Calculated properties

[DFT (LDA)] RuPt7Al8 (space group Pm-3m) (remark: doubtful: it includes the strain energy of another functional's geometry): energy of mixing from RuAl and PtAl in the Pm-3m structure = -16.12 meV/atom
[hybrid DFT (HSE06)] Al8 Pt3 Ru5 (space group Pm-3m, cubic) (remark: doubtful: it includes the strain energy of another functional's geometry): energy of mixing from RuAl and PtAl in the Pm-3m structure = -192.0 meV/atom